Calculated properties

Calculations on sulfur atoms randomly occupying aluminum lattice sites in cubic aluminum (Al) (space group Fm-3m) (5.8 for every 100 atomic sites of the perfect crystal) with DFT-PBEsol (remark: many defects may have changed form on relaxing) yield a typical nearest-neighbor distance d(S–S) of 3.28 Å, a typical separation of S from its nearest Al neighbour of 2.36 Å and a typical nearest-neighbor distance d(Al–Al) of 2.78 Å.